First-principles data

Hf2Zr2S5Te3 in Pm, sheet, 2 layers by SCAN+rVV10 → mean density of states in a window of roughly ±0.2 eV centred on EF 0.092 states/eV per atom
In2YBa in P4/mmm, (110) face, slab thickness = 8.3 Å by DFT (r2SCAN) → mean density of states in a window of roughly ±0.2 eV centred on EF 0.556 states/eV per atom
Sc2Co2Zn in Immm, (100) surface, 7.9 Å film by vdW-DF2 → mean density of states in a window of roughly ±0.2 eV centred on EF 0.821 states/eV per atom
NbNi4Al5 in P4/mmm by r2SCAN+rVV10 → mean density of states in a window of roughly ±0.2 eV centred on EF 0.377 states/eV per atom
SnCo2Zr2 in Cmmm, (110) face, slab thickness = 11.2 Å by v2-sregTM → mean density of states in a window of roughly ±0.2 eV centred on EF 0.961 states/eV per atom
FeTi3N in Cmcm, (110) face, slab thickness = 8.6 Å by DFT-LDA → mean density of states in a window of roughly ±0.2 eV centred on EF 0.792 states/eV per atom
Pt3Rh in P4/mmm, (110) face, slab thickness = 5.8 Å by TASK → mean density of states in a window of roughly ±0.2 eV centred on EF 1.649 states/eV per atom
Ga3NiSr in I4mm, (100) face, slab thickness = 4.3 Å by HSE12s → mean density of states in a window of roughly ±0.2 eV centred on EF 0.571 states/eV per atom
TaMnGe in P-62m, (10-10) surface, 16.7 Å film by DFT (r2SCAN) → mean density of states in a window of roughly ±0.2 eV centred on EF 0.468 states/eV per atom, spin polarisation in the vicinity of the Fermi level 2.59 %, maximum local spin moment 3.910 μ_B
AlCuPt in F-43m, (110) face, slab thickness = 10.2 Å by r2SCAN+SOC → mean density of states in a window of roughly ±0.2 eV centred on EF 0.364 states/eV per atom
FeNi in I4_1/amd, (101) face, slab thickness = 12.5 Å by hybrid DFT (HSE06) → mean density of states in a window of roughly ±0.2 eV centred on EF 0.234 states/eV per atom, spin polarisation in the vicinity of the Fermi level -9.50 %, maximum local spin moment 3.344 μ_B
AuTa3 in P4/mmm, (110) face, slab thickness = 7.1 Å by r2SCAN+rVV10 → mean density of states in a window of roughly ±0.2 eV centred on EF 0.957 states/eV per atom
Mg5HfAu6 in C2/m, (100) surface, 7.0 Å film by hybrid DFT (HSE06) → mean density of states in a window of roughly ±0.2 eV centred on EF 0.369 states/eV per atom
Mo3Nb2Ta in Pmma, (001) face, slab thickness = 9.6 Å by hybrid DFT (HSE06) → mean density of states in a window of roughly ±0.2 eV centred on EF 0.898 states/eV per atom
TiTaMo2 in Cmcm by HSE12 → mean density of states in a window of roughly ±0.2 eV centred on EF 0.996 states/eV per atom
YSc2ZrSb2 in I4mm, (100) surface, 8.3 Å film by HSE12s → mean density of states in a window of roughly ±0.2 eV centred on EF 0.797 states/eV per atom
CoAuCu4Sn6 in C2/m, (100) surface, 6.2 Å film by hybrid DFT (HSE06) → mean density of states in a window of roughly ±0.2 eV centred on EF 0.369 states/eV per atom
Al2PAs in P-6m2, (11-20) face, slab thickness = 7.3 Å by DFT-LDA → mean density of states in a window of roughly ±0.2 eV centred on EF 0.256 states/eV per atom
hexagonal zirconium monoxide by r2SCAN-L → mean density of states in a window of roughly ±0.2 eV centred on EF 0.032 states/eV per atom
titanium diselenide in P6_3/mmc, ultrathin sheet, thickness 1 layer by r2SCAN+D3(BJ) → mean density of states in a window of roughly ±0.2 eV centred on EF 0.268 states/eV per atom
AgAu3 in P6_3/mmc, (0001) face, slab thickness = 7.2 Å by r2SCAN+rVV10 → mean density of states in a window of roughly ±0.2 eV centred on EF 0.398 states/eV per atom
chromium diphosphide, slab model of the (100) surface, thickness ~7 Å, Mo replacing the outermost Cr atoms by DFT (PBEsol) → mean density of states in a window of roughly ±0.2 eV centred on EF 0.522 states/eV per atom
La2SbO2 in I4/mmm, (101) surface, 11.5 Å film by DFT (PBEsol) → mean density of states in a window of roughly ±0.2 eV centred on EF 0.103 states/eV per atom
Ir5TiSc4 in P4/mmm by SCAN+rVV10 (remark: doubtful) → mean density of states in a window of roughly ±0.2 eV centred on EF 0.395 states/eV per atom
Pd2LuSi in Pnma, (100) face, slab thickness = 3.6 Å by hybrid DFT (HSE06) → mean density of states in a window of roughly ±0.2 eV centred on EF 0.450 states/eV per atom
Al2CuIr in Cmme, (110) face, slab thickness = 6.4 Å by DFT (PBEsol) → mean density of states in a window of roughly ±0.2 eV centred on EF 0.490 states/eV per atom
Pt2MnSc in I4/mmm by DFT (PBEsol) → mean density of states in a window of roughly ±0.2 eV centred on EF 0.496 states/eV per atom, Fermi-surface average of vF 4.344 10⁵ m/s, spin polarisation in the vicinity of the Fermi level -46.22 %, polycrystalline shear modulus in the Voigt-Reuss-Hill approximation 74.92 GPa, Young's modulus (Voigt–Reuss–Hill average) 196.2 GPa, single-crystal elastic constant C11 232.3 GPa
Au2Cu3 in R-3m by hybrid DFT (HSE06) → mean density of states in a window of roughly ±0.2 eV centred on EF 0.239 states/eV per atom
GaCu2Y2 in Cmmm, (110) face, slab thickness = 11.6 Å by SG4 → mean density of states in a window of roughly ±0.2 eV centred on EF 0.699 states/eV per atom
iron tetranitride in P-1, (110) face, slab thickness = 3.6 Å by PBEsol+SOC → mean density of states in a window of roughly ±0.2 eV centred on EF 0.202 states/eV per atom, maximum local spin moment 2.295 μ_B, maximum on-site orbital magnetic moment (absolute value) 0.056 μ_B
TiPd2In in P63/mmc, (10-10) surface, 7.6 Å film by DFT-LDA → mean density of states in a window of roughly ±0.2 eV centred on EF 0.724 states/eV per atom
TiHfSi4 in F222 by DFT (PBEsol) → mean density of states in a window of roughly ±0.2 eV centred on EF 0.345 states/eV per atom, polycrystalline shear modulus in the Voigt-Reuss-Hill approximation 111.2 GPa, Young's modulus (Voigt–Reuss–Hill average) 267.4 GPa, isotropic Poisson ratio (VRH) 0.203, longitudinal wave speed cL in a polycrystal 6.867 km s⁻¹, polycrystalline shear wave velocity 4.194 km s⁻¹